formula; space group; system; method; remark; result
Al5Pt2Ti; #139; -; DFT (r2SCAN); -; "average DOS within approximately ±0.2 eV of the Fermi level 0.286 states/eV per atom; polycrystalline shear modulus in the Voigt-Reuss-Hill approximation 76.98 GPa; aggregate Young's modulus Y (VRH) 194.5 GPa; elastic stiffness constant C11 227.6 GPa; elastic stiffness constant C12 75.20 GPa; elastic stiffness constant C13 96.75 GPa"
OsMn5; #38; -; hybrid DFT (HSE06); -; average DOS within approximately ±0.2 eV of the Fermi level 0.710 states/eV per atom
Fe4Sr2GeP3; #38; [100]–[010] shear strain: +2.25%; DFT (r2SCAN); -; "average DOS within approximately ±0.2 eV of the Fermi level 0.531 states/eV per atom; energy relative to the unstrained structure 2.114 meV per atom; shearing stress (τ) 1.822 GPa"
Au4Zn2Al; I4/mmm; -; SCAN+rVV10; -; average DOS within approximately ±0.2 eV of the Fermi level 0.281 states/eV per atom
Y2PdAg; Fm-3m; on the lattice of Sc2PdAg; DFT (r2SCAN); -; "average DOS within approximately ±0.2 eV of the Fermi level 0.638 states/eV per atom; mean magnitude of the group velocity on the Fermi surface 5.469 10⁵ m/s; polycrystalline shear modulus in the Voigt-Reuss-Hill approximation 41.53 GPa; aggregate Young's modulus Y (VRH) 115.2 GPa; elastic stiffness constant C11 203.9 GPa; elastic stiffness constant C12 152.4 GPa"
Ga2Ag2Y; #139; at p = 2.5 GPa; SCAN+rVV10; -; average DOS within approximately ±0.2 eV of the Fermi level 0.482 states/eV per atom
ordered In0.6Al0.4P; #12; +2.4% biaxial strain parallel to (001); DFT (LDA); -; average DOS within approximately ±0.2 eV of the Fermi level 0.479 states/eV per atom
InCr2NbB4; #47; using the VCr2InB4 cell parameters; r²SCAN+rVV10; -; average DOS within approximately ±0.2 eV of the Fermi level 0.425 states/eV per atom
BiCdZnNaKSb; #156; -; DFT (LDA); -; average DOS within approximately ±0.2 eV of the Fermi level 0.099 states/eV per atom
In2PdNi2; #156; -; DFT (r2SCAN); -; average DOS within approximately ±0.2 eV of the Fermi level 0.516 states/eV per atom
CuSrBaP2; #36; +1% biaxial strain parallel to (001); hybrid DFT (HSE06); -; average DOS within approximately ±0.2 eV of the Fermi level 0.392 states/eV per atom
Co6SiSb; #123; uniaxially strained by -2.25% along [001]; DFT (LDA); -; "average DOS within approximately ±0.2 eV of the Fermi level 1.471 states/eV per atom; spin polarization ratio near the Fermi energy -26.65 %; max. atomic spin moment ms 0.592 μ_B; MAE per atom (> 0 for easy axis) 0.020 meV per atom; magnetocrystalline anisotropy energy density (positive for an easy axis) 0.285 MJ/m³; mL (most magnetic element) 0.013 μ_B"
MoNbTe4; #38; -; DFT (LDA); -; average DOS within approximately ±0.2 eV of the Fermi level 0.616 states/eV per atom
Al2Pt2La; #129; -; rev-vdW-DF2; -; average DOS within approximately ±0.2 eV of the Fermi level 0.789 states/eV per atom
ZnPb2STe2; #139; using the Pb2CdSTe2 cell parameters; DFT (PBEsol); -; average DOS within approximately ±0.2 eV of the Fermi level 0.079 states/eV per atom
Sn3In; #122; -; rVV10; -; average DOS within approximately ±0.2 eV of the Fermi level 0.450 states/eV per atom
PtCr2B2; #71; using the Cr2NiB2 cell parameters; hybrid DFT (HSE06); -; average DOS within approximately ±0.2 eV of the Fermi level 0.343 states/eV per atom
AlAg2MgBa; #119; -; MN15-L; -; average DOS within approximately ±0.2 eV of the Fermi level 0.567 states/eV per atom
TaTiBa2O6; #225; -; revTPSS; -; average DOS within approximately ±0.2 eV of the Fermi level 0.218 states/eV per atom
Au5Ni; #10; -; optB86b-vdW; -; average DOS within approximately ±0.2 eV of the Fermi level 0.467 states/eV per atom
ZnHf; #129; -; DFT (r2SCAN); -; "average DOS within approximately ±0.2 eV of the Fermi level 0.577 states/eV per atom; mean magnitude of the group velocity on the Fermi surface 4.076 10⁵ m/s"
PtFeSi; #194; -; DFT (PBEsol); -; "average DOS within approximately ±0.2 eV of the Fermi level 0.878 states/eV per atom; spin polarization ratio near the Fermi energy -61.24 %; max. atomic spin moment ms 2.407 μ_B"
L12 SnNi3; #221; +1% biaxial strain in (001), no Poisson relaxation; DFT (r2SCAN); doubtful: the average over energy may be far from the value at the Fermi level itself, and can even change the other way; average DOS within approximately ±0.2 eV of the Fermi level 0.694 states/eV per atom
As4Te3; R-3m; +1.6% biaxial strain in the (0001) plane; hybrid DFT (HSE06); -; average DOS within approximately ±0.2 eV of the Fermi level 0.060 states/eV per atom
AlFe2Ti; #123; -; rVV10; -; "average DOS within approximately ±0.2 eV of the Fermi level 0.987 states/eV per atom; mean magnitude of the group velocity on the Fermi surface 2.261 10⁵ m/s; spin polarization ratio near the Fermi energy -58.62 %; max. atomic spin moment ms 0.478 μ_B; MAE per atom (> 0 for easy axis) 0.005 meV per atom; magnetocrystalline anisotropy energy density (positive for an easy axis) 0.064 MJ/m³"
PdSe; P63/mmc; -; SCAN; -; "average DOS within approximately ±0.2 eV of the Fermi level 0.483 states/eV per atom; mean magnitude of the group velocity on the Fermi surface 4.636 10⁵ m/s"
NiAl3Co4; #71; using the Co4Pt3Ni cell parameters; DFT (PBEsol); -; "average DOS within approximately ±0.2 eV of the Fermi level 1.232 states/eV per atom; spin polarization ratio near the Fermi energy -44.33 %; max. atomic spin moment ms 0.989 μ_B"
Ru5Rh4; #139; -; DFT (r2SCAN); -; average DOS within approximately ±0.2 eV of the Fermi level 0.970 states/eV per atom
Hf4MnRh3; P4/mmm; -; hybrid DFT (HSE06); -; average DOS within approximately ±0.2 eV of the Fermi level 0.405 states/eV per atom
Ga2InPdLa; #44; +1.5% biaxial strain parallel to (100); GAM; -; average DOS within approximately ±0.2 eV of the Fermi level 0.542 states/eV per atom
lithium thioantimonate; #139; at p = 6 GPa; DFT (r2SCAN); doubtful: the average over energy may be far from the value at the Fermi level itself, and can even change the other way; average DOS within approximately ±0.2 eV of the Fermi level 0.417 states/eV per atom
Ni3CoPtFe5; #99; -; MGGAC; -; "average DOS within approximately ±0.2 eV of the Fermi level 0.653 states/eV per atom; spin polarization ratio near the Fermi energy -60.95 %; max. atomic spin moment ms 3.032 μ_B"